Compound  Symmetry  System  Functional  Remark  Surface energy [J/m2]
Ag₂I₃Br  P1̄  (1̄11) slab  r²SCAN+rVV10  may be polar  0.29
Mn₃Al₅  I4/mmm  (114) slab  r2SCAN  -  1.32